Compound  Space group  Case  Functional  Result
(0 0 1) NiPt surface  I41/amd, tetragonal  t_film = 3.8 Å  DFT (PBEsol)  mean distance to the nearest neighbour 2.509 Å; distance between the film's outermost nuclei 1.864 Å; shortest distance between two atoms 2.472 Å
(1 0 0) MnAg3Se4 surface  I-42m, tetragonal  t_film = 5.8 Å  DFT (PBEsol)  work function 5.0 eV